Simulation summary

With r2SCAN+D3(BJ)-ATM, we obtain for GaInSTe₂ [Cc, No. 9] ((001) plane strained biaxially by -1.5%) a volume of 30.3 Å³/atom.
Calculations on CsIrO2 [P-3m1] with PBEsol yield a volume of 15.1 Å³/atom.
Calculations on MoLiRb₂F₆ [Fm3̄m, No. 225] with r2SCAN+D3(BJ) yield a volume of 14.2 Å³/atom.
With PBEsol, we obtain for AuCo₂Hf [P4/mmm, No. 123] a volume of 13.8 Å³/atom.